compound; space group; case; theory; ⁶⁹Ga quadrupolar coupling constant CQ [MHz]; ηQ; local spin population from Voronoi analysis [electrons]; s contribution to the site's PAW-sphere spin magnetisation [electrons]; p-projected spin magnetization within the atom's PAW sphere [electrons]; d-projected spin magnetization within the atom's PAW sphere [electrons]
wurtzite GaN; P63mc; In on Ga's site next to a vacancy of Ga, charge 0, spin 3/2, about Cs symmetry, nucleus: Ga with 4 N at 1.93 to 1.94 Å, 3.91 Å from the atom with the most spin, mean of 2 alike; HSE06; 7.60; 0.49; -0.001; -0.005; -0.008; 0.010